crystal & space group & case & theory & DOS within ~0.4 eV of E$_F$ [states/eV per atom] \\
\hline
tetragonal lanthanum aluminum oxide La$_3$Al$_2$O$_7$ & #139 & indium at the aluminum position (In$_\text{Al}$), on 1 of 8 sublattice sites & BEEF-vdW & 0.587 \\
monoclinic nickel gold telluride NiAuTe$_4$ & #10 & - & DFT-PBEsol & 0.557 \\